Formula; Symmetry; Theory; Remark; Formation energy [eV/atom]
YAu2Si2; I4/mmm, no. 139; MS2; doubtful: it includes the strain energy of another functional's geometry; -0.53
In4Ga4SSe7; P3m1, no. 156; r²SCAN; doubtful: it includes the strain energy of another functional's geometry; -0.65